Simulation summary

Calculations on V8Cr [I4/mmm] with GGA-PBEsol (remark: without LO-TO splitting) yield an ω_max(Γ) of 266 1/cm. With PET-OMat-S (machine-learned potential), we obtain for CsRbCu2SbP [#164] (remark: without LO-TO splitting) an ω_max(Γ) of 247 1/cm. Calculations on Ni3AuSn2 [#191] with PET-OMat-S (machine-learned potential) (remark: without LO-TO splitting) yield an ω_max(Γ) of 253 1/cm. Calculations on La2Rh4FeBi3 [P-4m2] with GGA-PBEsol (remark: not the ground state; without LO-TO splitting) yield an ω_max(Γ) of 220 1/cm.